Simulation summary

| crystal | symmetry | case | method | remark | result |
|---|---|---|---|---|---|
| SrBi2Ta2O9 | Cmc21 | - | r2SCAN+rVV10 | - | energy per unit area required to peel a layer from the bulk 34.4 meV/Å^2; exfoliation energy 37 meV per atom; exfoliation energy of the unrelaxed monolayer 44.6 meV/Å^2; ionisation energy of the monolayer 5.06 eV |
| La$_{2}$MoO$_{5}$ | I4/m, no. 87 | (1 0 1) surface, O termination above LaO | r2SCAN+U | - | azimuthally averaged tensile surface stress 0.0 N/m |
| tetragonal BaTiO$_{3}$ | - | point defect Hf$_{\mathrm{Ba}}$ | HSE06 | further charges may be stable; By its imaginary polar vibration the perfect crystal would distort at 0 K, and these numbers are for the undistorted form | (+2/+1) defect level above the top of the valence band 3.26 eV; (+2/+1) defect level below the bottom of the conduction band 0.09 eV |
| SrCaSi | Pnma, no. 62 | point defect Si$_{\mathrm{i}}$, growth conditions giving the lowest defect formation energy | r2SCAN with HSE06 band edges | - | formation energy for E$_{F}$ in the middle of the band gap 1.70 eV |